Formula & System & Functional & Remark & Result \\
\hline
bare zinc-blende ZnS(110) & etch step HBr(g) → Br (on 1 Zn) + H (on 1 S) (HBr splitting its H-Br bond, starting over Zn and S), surface area of 1.22 nm² per cell & rev-vdW-DF2//r2SCAN+rVV10 & not checked against measurements & reactant adsorption energy before reaction (negative means binding) -0.35 eV; ΔE$_{rxn}$ (separated reactants → product) -0.59 eV \\
bare GaAs(001)-c(4×4) (β structure) & reaction AsH3(g) → AsH2* + H* (dissociative adsorption) at the two atoms of one dimer (bare As and bare As), for the centre dimer of a block in a cell of 1.28 nm² & RPBE//r2SCAN+rVV10 & not checked against measurements & reactant adsorption energy (negative if bound) 0.14 eV \\
H-terminated Si(001)-(2×1) & reaction GeCl2(g) + H* → GeHCl2* (insertion in a surface bond) at a surface Si atom, in-plane supercell area of 2.36 nm² & HSE06-D3(BJ)//r2SCAN+rVV10 with a CCSD(T) cluster correction & not checked against measurements & E$_{ads}$ before reaction (negative = bound) -0.59 eV; product energy relative to the isolated reactants -1.05 eV \\
Ge(100)-(2×1), with one H on each dimer atom & etch step (*Ge)2(*GeH)GeH + N2O(g) → (*Ge)(*GeH)GeH-O-*Ge + N2(g) (N2O inserting O into the Ge-Ge back bond), 1.28 nm² cell & rev-vdW-DF2//r2SCAN+rVV10 & not checked against measurements & reactant adsorption energy before reaction (negative means binding) -0.15 eV \\
silanol-terminated SiO$_{2}$(101) in the α-cristobalite structure, α$_{OH}$ = 4.9 OH/nm² (single silanols only) & reaction O-SiH(NMe2)2* + H2O → O-SiH(NMe2)(OH)* + HNMe2 (co-reactant's ligand exchange; following O-H* + SiH(NMe2)3 → O-SiH(NMe2)2* + HNMe2; the grafted Si is bonded to one O of the surface), A = 1.63 nm² per surface cell & RPBE//r2SCAN+rVV10 & not checked against measurements & reactant adsorption energy (negative if bound) -0.16 eV; energy of reaction from isolated reactants to isolated products, at the best site identified -0.77 eV \\
β-phase Si$_{3}$N$_{4}$(0001) with mixed surface termination, 6.0 NH$_{2}$ plus 6.0 NH per nm² & etch step (*N)SiF3 + PF5(g) → *N(PF4) + SiF4(g) (PF5 breaking the last Si-N back bond; once the site has reacted with 2 HF; the site also has a dative bond), surface area of 1.50 nm² per cell & ωB97M-V//r2SCAN+rVV10 & not checked against measurements; the reference surface relaxed to a lower form & reactant adsorption energy before reaction (negative means binding) -0.32 eV \\
H-terminated Si$_{0.5}$Ge$_{0.5}$(100)-(2×1) surface with one H per dimer atom & etch step H2O2(g) → H2O (near the surface, with no covalent bond to it) + O (on the site's own Ge and its neighbour Si), with the surface's Ge-Si (the named bond) parted (the first reaction of H2O2 near the Ge-Si dimer bond of (*Si)2(*SiH)GeH), initial Si site coordination: 1 H at 1.49 Å + 3 Ge at 2.38/2.39/2.44 Å, A$_{cell}$ = 1.22 nm² & rev-vdW-DF2//r2SCAN+rVV10 & not checked against measurements; one random arrangement of the alloy & reactant adsorption energy before reaction (negative means binding) -0.22 eV; ΔE$_{rxn}$ (separated reactants → product) -4.46 eV \\
stepped (000$\bar{1}$) surface of 4H-SiC (bilayer step height), all other surface sites capped by H & reaction SiHCl3(g) → SiCl3* + H* (dissociative adsorption; SiCl3 goes to the C atom and H to the Si atom) at an atom of a step's edge and a top atom bonded to it (bare Si and bare C), A = 2.62 nm² per surface cell & ωB97M-V//r2SCAN+rVV10 & not checked against measurements & reactant adsorption energy (negative if bound) -0.63 eV; reaction energy ΔE, separated reactants → product -3.42 eV \\
clean RuAl(110) & etch step NF3(g) → F (on 1 Ru) + NF2 (on 1 Ru) (NF3 breaking its N-F bond), surface area of 1.00 nm² per cell & rev-vdW-DF2//r2SCAN+rVV10 & not checked against measurements; its electronic state is in doubt; r2SCAN+rVV10's magnetism here may be an artefact & reactant adsorption energy before reaction (negative means binding) -0.65 eV; ΔE$_{rxn}$ (separated reactants → product) -2.55 eV \\
fluorinated β-Ga$_{2}$O$_{3}$(010) with 11.6 F/nm² & ligand transfer F* + TiCl4 → Cl* + TiFCl3, which hands Cl to a top Ga atom (originally bonded to 3 F and 2 O), surface area of 1.37 nm² per cell & RPBE//r2SCAN+rVV10 & not checked against measurements; the surface is metastable, as it has a lower form & reactant adsorption energy before reaction (negative means binding) 0.06 eV; ΔE$_{r}$ from isolated reactants to desorbed products -0.47 eV; ΔE from separated reactants to adsorbed products, prior to desorption -0.15 eV; desorption energy of the gaseous reaction product -0.31 eV \\
H-terminated GaN(000$\bar{1}$) & reaction In(CH3)3(g) + H* → In(CH3)2* + CH4(g) (exchange with a surface group; the molecule's C atom bonds to the surface group's H atom, and the rest of the molecule stays on the surface) at a surface N atom, H adatoms at 0.75 per surface atom, 1.05 nm² cell & RPBE//r2SCAN+rVV10 & not checked against measurements & reactant adsorption energy (negative if bound) -0.46 eV; reaction energy after desorption of the gaseous product, relative to the separated reactants -0.49 eV; energy of the adsorbed products relative to the separated reactants, before desorption -0.40 eV; energy cost of desorbing the gaseous product from the surface -0.09 eV \\
clean amorphous InGaZnO$_{4}$ surface & etch step CHF3(g) → CHF2 (on 1 O) + F (on 1 Ga) (CHF3 breaking its C-F bond), surface area of 1.16 nm² per cell & ωB97M-V//r2SCAN+rVV10 & not checked against measurements; one patch of a glass that a learned potential made & reactant adsorption energy before reaction (negative means binding) -0.74 eV; ΔE$_{rxn}$ (separated reactants → product) -1.97 eV \\